Simulation summary

Calculations on GaInPAs (R3m, no. 160) (+0.75% biaxial strain in the (0001) plane) with MACE-MPA-0 (machine-learned potential) (remark: without LO-TO splitting) yield a highest phonon wavenumber at q = 0 (without LO–TO splitting) of 325 cm^-1.